First-principles data

Calculations on zinc-blende CdTe [F-43m] (-1% biaxial strain in the (111) plane) with GLLB-SC yield a calculated band-gap energy of 1.33 eV. When unstrained CdTe (sphalerite, F-43m) is measured, the band gap is 1.5 eV (at Γ).

With DFT (LDA), we obtain for PtAs2 (platinum diarsenide) [C2/c] an effective mass of electrons of 0.11 mₑ.

Calculations on ordered In0.8Al0.2N [I-4m2] with PET-MAD-S 1.6 (machine-learned potential) yield a formation energy from the elements of -0.37 eV/atom.

With DFT-r2SCAN, we obtain for Ag2Al3Co [P4/mmm] an atomic volume of 14.5 Å3/atom.

With TPSS, we obtain for TaNiGa [F-43m] a formation energy from the elements of -0.29 eV/atom.

Calculations on Au3Tl2InO6 [C2/m] with DFT-PBEsol yield a lowest zone-centre optic mode frequency (negative when imaginary) of 29.38 cm^-1.

Calculations on CdO6TeTi [P312] with mTASK yield an effective mass of electrons of 0.66 mₑ.

With DFT-HSE06, we obtain for C3GeSi4 [Pmm2] (under biaxial strain of +1% in the (001) plane) a D(E) averaged from about 0.2 eV below to about 0.2 eV above EF of 0.076 states/eV per atom and a mean in-plane stress (negative in compression) of 3.134 GPa.

With PBEsol+DMFT, we obtain for NbWSSe3 [P3m1] (at 4 GPa) a maximum dynamically screened moment of a d shell in the paramagnetic state of 0.217 μB, an instantaneous d-shell moment (maximum over sites) of 1.707 μB and a quasiparticle mass enhancement of 1.123.

With DFT-r2SCAN, we obtain for GeLi2SSe3Th [Pm] a formation energy from the elements of -1.35 eV/atom.

Calculations on CN4Ta3V2 [P3m1] with DFT-PBEsol yield a lowest zone-centre optic mode frequency (negative when imaginary) of 84.34 cm^-1, an ab-plane electron-phonon resistivity at 300 K of 18.38 micro-ohm cm, an EPC constant λ of 0.231 and an electron mean free path (EMFP) at 300 K of 7.265 nm.

Calculations on B2C8HgN8 [P-3m1] with HSE06+D3(BJ) yield a formation energy from the elements of 0.40 eV/atom.

With DFT-PBEsol, we obtain for BaO8SSeSr [P3m1] (remark: doubtful: the cell and its end members may not have kept one structure) a BaSrS2O8–BaSrSe2O8 mixing energy (P-3m1 endmembers as reference) of 5.069 meV/atom.

With DFT-r2SCAN, we obtain for Hf2SnBi3 [P-4m2] a D(E) averaged from about 0.4 eV below to about 0.4 eV above EF of 0.398 states/eV per atom and a highest Gamma-point phonon wavenumber of the calculated cell of 179.6 cm^-1.

Calculations on ordered Hg0.25Mg0.75S0.75Se0.25 [R3m] with DFT-PBEsol yield an atomic volume of 24.1 Å3/atom.

With r2SCAN+SOC, we obtain for C4V3W [Pmm2] a formation energy from the elements of -0.17 eV/atom.

Calculations on CsGeS2Se [P1] with DFT-PBEsol yield a formation energy from the elements of -0.66 eV/atom.

Calculations on ordered In0.75Ga0.25P0.75As0.25 [Cm] (under biaxial strain of +2.4% in the (001) plane) with DFT-r2SCAN yield an atomic volume of 25.6 Å3/atom.

Calculations on Fe5Ni [P4/mmm] (+3% [001] uniaxial strain) with DFT-PBEsol (remark: not the ground state) yield a D(E) averaged from about 0.2 eV below to about 0.2 eV above EF of 0.887 states/eV per atom, a spin polarisation near the Fermi level of 3.50 %, a largest local spin magnetic moment μ_spin of 2.379 μB, an E(ε) − E(0) of 7.776 meV/atom and a uniaxial stress (+ tensile, − compressive) of 7.747 GPa.

With DFT (LDA), we obtain for MgHg3Te4 [P3m1] a formation energy from the elements of -0.28 eV/atom.

With DFT-PBEsol, we obtain for Br4Cl2CsLiSn [C2] (under biaxial strain of -3% in the (001) plane) an atomic volume of 33.7 Å3/atom.

Calculations on Nb2O3 (niobium sesquioxide) [C2/c] with HSE12s+SOC yield a calculated band-gap energy of 0.00 eV.

Calculations on ordered Cs0.5K0.5ZnP [P-3m1] with GW (G0W0@r2SCAN) yield a calculated minimum direct energy gap of 1.650 eV.

Calculations on Ru2SiV [Fm-3m] with r2SCAN+SOC (remark: not the ground state) yield a D(E) averaged from about 0.2 eV below to about 0.2 eV above EF of 0.551 states/eV per atom, a largest local spin magnetic moment μ_spin of 1.048 μB and a magnitude of the largest atomic orbital magnetic moment of 0.008 μB.

With DFT-r2SCAN, we obtain for F6NbZn [P312] (P = 5 GPa) a lowest zone-centre optic mode frequency (negative when imaginary) of 103.3 cm^-1.

Calculations on LaRu2ScSn2 [P4mm] with DFT-HSE06 yield a D(E) averaged from about 0.2 eV below to about 0.2 eV above EF of 0.427 states/eV per atom.

Calculations on CrB4 [Immm] (+1.6% uniaxial strain along [100], other dimensions held) with AM05 yield a D(E) averaged from about 0.2 eV below to about 0.2 eV above EF of 0.123 states/eV per atom.

With DFT-r2SCAN, we obtain for ordered CdSn0.5Ge0.5N2 [I-4] a calculated band-gap energy of 0.51 eV.

With DFT-HSE06, we obtain for ordered Mg0.2Hg0.8Se0.8Te0.2 [I-4m2] (under biaxial strain of +1.2% in the (001) plane) a calculated minimum direct energy gap of 0.273 eV.

With optB86b-vdW, we obtain for GaAl2BN4 [R3m] a calculated minimum direct energy gap of 3.318 eV.

With DFT-r2SCAN, we obtain for CoSi (cobalt monosilicide) [Immm] (+2.25% shear, axes [010] and [001]) a lowest zone-centre optic mode frequency (negative when imaginary) of 184.7 cm^-1.

With DFT-r2SCAN, we obtain for CHf3N2 [Immm] (in the unit cell of Hf3BN2) (remark: without LO-TO splitting) a highest optical phonon frequency at Γ of 590 cm^-1.